Computed values

Compound  Space group  System  Method  Remark  ⁶⁹Ga isotropic hyperfine coupling [MHz]  b(⁶⁹Ga) (axial hf term, A∥ = a + 2b) [MHz]
wurtzite GaN  P63mc  Mn on Ga's site next to Sc on Ga's site, charge -1, spin 5/2, about Cs symmetry, nucleus: Ga with 4 N at 1.90 to 1.96 Å, 3.19 Å from the atom with the most spin, mean of 2 alike  DFT-HSE06  the isotropic part lacks core polarization  8.83  0.57